compound  case  functional  shortest adsorbate-to-substrate Ru–Al bond distance [Å]  shortest adsorbate-to-substrate C–Al bond distance [Å]  shortest adsorbate-to-substrate O–Al bond distance [Å]  longest carbon-carbon bond length in the adsorbate [Å]  maximum C-O bond length within the adsorbate [Å]  maximum Ru-C bond length within the adsorbate [Å]
Ru(acac)2 adsorbed on Al-terminated RuAl(100) precovered with 7.4 Al per nm²  1.61 nm² cell, acac: acetylacetonate  rev-vdW-DF2  2.48  2.00  1.81  1.52  1.55  2.25